Calculated properties

compound	system	method	remark	result
a-In-Ga-O (cation ratio In:Ga = 1:5)	H atom (neighbours Ga at 1.57 Å (which has 3 O), Ga at 1.76 Å (4 O); nearest O at 2.29 and 2.52 Å) at an O vacancy holding one H (charge 0; as H on metal; the missing O was bonded to 3 Ga; nearest metals Ga at 1.7 Å, Ga at 1.8 Å, Ga at 2.2 Å, Ga at 3.4 Å and Ga at 3.5 Å)	LAK on r²SCAN geometries	a learned potential made the glass; it may ionize in a larger cell; this form is never the stable one in HSE06	net s spin on the atom (in its PAW sphere) 0.003 electrons
bare Ru(0001)	reaction C2H3O2* + H2O → AcOH + OH* at a full inhibitor layer of acetic acid (bound by AcOH → C2H3O2* + ½ H2; 7.6 per nm²), 1.57 nm² cell, gas at 10 Pa	transition-state theory on rev-vdW-DF2//r²SCAN+rVV10	r2SCAN+rVV10 missed its lab check on layers' densities and losses; includes a rearrangement of the surface	Arrhenius activation energy of the reaction from the adsorbed state (250 °C) 1.14 eV; log10 of the rate constant of the reaction from the adsorbed state in s⁻¹ (250 °C) 2.7
reaction GeF$_2$Br$_2$(g) + e⁻ → GeFBr$_2$⁺(g) + F⁻(g) + e⁻	-	ωB97M-V//ωB97X-D3(BJ)	not checked against measurements	thermochemical threshold energy at 0 K 10.25 eV
adsorbate-free W(100)	one impact of a neutral 8 eV He atom, incident along the normal, on a line that passes 1.36 Å from W at the top and 1.23 Å from W 1.5 Å below the top, slab at 0 K, depths below the host's highest atom, negative above it	r²SCAN molecular dynamics	one trajectory, not a mean	kinetic energy of the slab (at 0.7 fs) 0.00 eV; kinetic energy of the slab (at 4 fs) 0.00 eV; kinetic energy of the slab (at 7.3 fs) 0.00 eV; kinetic energy of the slab (at 10.8 fs) 0.00 eV; kinetic energy of the slab (at 14.6 fs) 0.01 eV; kinetic energy of the slab (at 19.1 fs) 0.07 eV